First-principles data

When the (110) surface of zircon-type ScAsO4 (I41/amd) (4.8 Å film) is calculated with PBEsol, the electron affinity is 4.62 eV.
We ran r2SCAN+rVV10 on a 2D slab of FeNb2S6 (C2/m) (1 layer thick) and found that its density of states within about 0.2 eV of the Fermi level is 0.179 states/eV per atom, its spin polarisation near the Fermi level is -12.52 % and its largest spin moment on one atom is 2.537 μB.
When a (010) slab of NbCuSn (Pnma) (7.8-Å-thick slab) is calculated with PBEsol, the density of states within about 0.2 eV of the Fermi level is 0.571 states/eV per atom.
We ran WC on substitutional Fe on the In site (FeIn) (site 1 of 2) in InBP2 (P3m1) (1-in-8 replacement) and found that its density of states within about 0.4 eV of the Fermi level is 0.227 states/eV per atom.
When Mg2ZnNiO4 (Pm) is calculated with rigid-ion Morse (force field), the volume is 11.9 Å³/atom.
When Zr substituting for Fe (site 1 of 2) in Fe3O4 (Amm2) (1 in 18) is calculated with vdW-DF2, the density of states within about 0.4 eV of the Fermi level is 0.672 states/eV per atom, the spin polarisation near the Fermi level is -16.75 %, the net spin moment of the cell is 5.074 μB and the largest spin moment on one atom is 3.574 μB.
We ran r2SCAN on a (110) slab of TiIrPdCu (F-43m) (8.5-Å-thick slab) and found that its surface energy is 2.05 J/m2.
When a neutral Hf-on-Fe antisite (HfFe) in Hf3Fe2In (P4/mmm) (periodic cell with 24 atoms) is calculated with AM05, the density of states within about 0.4 eV of the Fermi level is 0.792 states/eV per atom.